DFT results

r²SCAN predicts that the titanium copper silver nitride Ti6CuAgN2 (No. 59) (element: Cu) has an electric field gradient V_zz at the Cu site of 4.22 10²¹ V/m², a Cu quadrupolar asymmetry parameter η_Q of 0.74, a C_Q(⁶³Cu) of 22.47 MHz and a nuclear quadrupole resonance (NQR) frequency of copper-63 of 12.23 MHz.